We ran DFT (r2SCAN) on Sc3Ir2Si3 in Cmcm and found that its crystallographic density D_x is 7.51 g cm⁻³, its formation energy ΔE_cp relative to the most competing phases is 40 meV per atom, its cohesive energy per atom is 6.15 eV atom⁻¹ and its electronic DOS g(E_F) is 0.41 per eV per atom.

We ran DFT (r2SCAN) on BaPd4P4 in I4/m and found that its crystallographic density D_x is 6.28 g cm⁻³, its formation energy ΔE_cp relative to the most competing phases is 180 meV per atom, its cohesive energy per atom is 4.12 eV atom⁻¹ and its electronic DOS g(E_F) is 0.55 per eV per atom.